Simulation summary

InGaZnO4 (amorphous, low density, 5.53 g/cm³), In atom (bonded to 6 O; 3.78 Å from the defect) at interstitial H (charge -1; as H on metal; nearest metals Ga at 1.6 Å, In at 2.5 Å, In at 2.5 Å, Zn at 2.6 Å and Ga at 2.6 Å); LAK on r2SCAN geometries (remark: such values missed their lab check, which had only other elements; a learned potential made the glass; usually not the lowest form at this charge); quadrupole coupling C_Q of ¹¹⁵In 207 MHz
gas-phase reaction Ru(iPrCp)2 → Ru(iPrCp) + iPrCp; r2SCAN-D4//PBE0-D3(BJ) (remark: not checked against measurements); bond dissociation enthalpy at 298 K 570.7 kJ/mol
RbC8 [Fddd], r2SCAN structure, axes a < b < c; r2SCAN + Boltzmann transport with a constant mean free path (remark: this method missed its lab check; so anisotropic that a polycrystal's value can lie far from the mean); ordinary weak-field Hall coefficient at 295 K (negative if electron-like) (field along a) -12.9 ×10⁻¹⁰ m³/C; ordinary weak-field Hall coefficient at 295 K (negative if electron-like) (field along b) 0.484 ×10⁻¹⁰ m³/C; ordinary weak-field Hall coefficient at 295 K (negative if electron-like) (field along c) 1.02 ×10⁻¹⁰ m³/C; ordinary weak-field Hall coefficient at 295 K (negative if electron-like) (averaged over directions) -3.79 ×10⁻¹⁰ m³/C
single gas-phase pair of neutral Al and Ru atoms, lowest-energy electronic solution found, vs. two non-interacting atoms; scalar-relativistic ωB97M-V (remark: not checked against measurements); interaction energy (1.1 Å apart) 59.17 eV; interaction energy (1.2 Å apart) 36.78 eV; interaction energy (1.3 Å apart) 22.68 eV; interaction energy (1.4 Å apart) 13.36 eV; interaction energy (1.5 Å apart) 7.243 eV; interaction energy (1.6 Å apart) 3.319 eV